We ran HSE06 on r2SCAN geometries on an In atom (neighbours O at 2.11, 2.15, 2.19, 2.19 and 2.26 Å; H at 1.88 Å; nearest metal Ga at 3.05 Å; 1.88 Å from the defect) at an O vacancy holding one H (charge -1; as H on metal; the missing O was bonded to 4 In; nearest metals In at 2.1 Å, In at 2.2 Å, In at 2.3 Å, In at 2.4 Å and Ga at 2.7 Å) in amorphous In-Ga oxide (In:Ga = 2:1) (remark: such values missed their lab check, which had only other elements; a learned potential made the glass; it may ionize in a larger cell; metals trap two of the electrons, and in HSE06 such forms are almost never as stable as charge +1) and found that its quadrupole coupling C_Q of ¹¹⁵In is -82 MHz and its field-gradient asymmetry η is 0.13.